formula & space group & case & theory & remark & a$_{iso}$(²⁷Al) [MHz] & ²⁷Al dipolar hyperfine coupling b (A$_∥$ = a$_{iso}$ + 2b) [MHz] \\
\hline
wurtzite AlN & P63mc & Pd on Al's site, charge -2, spin 1/2, about Cs symmetry, nucleus: Al with 4 N at 1.82 to 1.92 Å, 3.09 Å from the atom with the most spin & HSE & the isotropic part lacks core polarization & -5.19 & 0.53 \\
alpha-Al2O3 & R-3c & Ir on Al's site, charge +3, spin 3/2, about C3 symmetry, nucleus: Al with 6 O at 1.78 to 2.15 Å, 2.79 Å from the atom with the most spin & DD-PBE0 on HSE06 geometries & the isotropic part lacks core polarization & -1.71 & 0.70 \\